Simulation summary

transition-state theory on rev-vdW-DF2//r2SCAN+rVV10 (no better than guessing on published processes) predicts that the initial uptake of bis(tert-butylimido)bis(dimethylamido)molybdenum with no inhibitor on clean Mo(110) compared with amorphous TiO2 with an OH density of 4.1 nm⁻² (P_prec = 10 Pa) (remark: this method missed its lab check on sticking probabilities; first steps on ideal surfaces, not a film's selectivity; one patch of a glass that a learned potential made; this approach missed its lab check on selectivity; uptake on Mo(110) may be too high) has a log10(R_Mo(110)/R_TiO2) for uptake at 150 °C of 0.0 and a log10(R_Mo(110)/R_TiO2) for uptake at 250 °C of 0.7.